ScZrN (P3m1); r²SCAN-L; density of states within about 0.2 eV of the Fermi energy 0.703 states/eV per atom; average Fermi velocity 2.471 10⁵ m/s